Simulation summary

Task: estimate the DFT-PBEsol result for Sr3La3P3TeSe2 (Cm) (remark: doubtful).
Answer: static dielectric constant ε0 20.2

Q: What does DFT-PBEsol give for Ca2C4N4SeS3 (P1)?
A: The static dielectric constant ε0 is 8.3.

Task: estimate the DFT (r2SCAN) result for Cs2LiInCl6 (P-3m1).
Answer: static dielectric constant ε0 7.6

Task: estimate the DFT (r2SCAN) result for Mg3AlGaO6 (R3m).
Answer: static dielectric constant ε0 11.2

Task: estimate the DFT-PBEsol result for Ag2Hg2P2Se5S3 (P1) (remark: doubtful).
Answer: static dielectric constant ε0 14.6

Q: What does DFT (r2SCAN) give for LiBiOSe (P4/nmm) ((001) plane strained biaxially by -2.25%, remaining dimensions unchanged)?
A: The static dielectric constant ε0 is 48.3.

Task: estimate the DFT-PBEsol result for MgZn2Sc2O6 (R3m).
Answer: static dielectric constant ε0 15.1

Task: estimate the DFT (r2SCAN) result for SrSnS3 (Pnma) (using the CaSnS3 cell parameters).
Answer: static dielectric constant ε0 22.5

Task: estimate the DFT-PBEsol result for KAlSbH (R3m).
Answer: static dielectric constant ε0 10.1

Task: estimate the DFT-PBEsol result for K3RbZnAs2 (R3m) (remark: doubtful).
Answer: static dielectric constant ε0 8.8

Q: What does DFT-PBEsol give for SrPdH4 (Immm) (+1.5% shear strain between [001] and [100])?
A: The static dielectric constant ε0 is 12.5.

Q: What does DFT (r2SCAN) give for YLuPSbO8 (I-4m2)?
A: The static dielectric constant ε0 is 13.2.

Q: What does DFT-PBEsol give for CdPb5Se6 (C2/m) (remark: doubtful)?
A: The static dielectric constant ε0 is 106.8.

Task: estimate the DFT-PBEsol result for strontium hexafluorozirconate (Fm-3m).
Answer: static dielectric constant ε0 5.5

Q: What does DFT-PBEsol give for NaF2H (P63/mmc)?
A: The static dielectric constant ε0 is 4.5.

Q: What does DFT-PBEsol give for InGaTe5 (I-4) (remark: doubtful)?
A: The static dielectric constant ε0 is 25.8.